Calculated properties

formula & theory & remark & 0 K thermochemical threshold energy [eV] \\
\hline
gas-phase dissociative ionization e⁻ + YCl3(SMe2) → YCl2(SMe2) + Cl⁺ + 2 e⁻ & r²SCAN-D4//ωB97X-D3(BJ) & not checked against measurements & 18.73 \\
Br atom elimination from CHBrI$_{2}$ upon gas-phase electron capture to leave the CHI$_{2}$⁻ anion & r²SCAN-D4//ωB97X-D3(BJ) & not checked against measurements & 0.54 \\
the gas-phase dissociative ionization e⁻ + InMe3(NHMe2) → InMe2(NHMe2) + CH3⁺ + 2 e⁻ & B2GP-PLYP-D3(BJ)//ωB97X-D3(BJ) & not checked against measurements & 12.57 \\
the gas-phase dissociative electron attachment e⁻ + ZrCp(NH2) → Zr(NH2)⁻ + Cp & CCSD(T)//ωB97X-D3(BJ) & not checked against measurements & 4.05 \\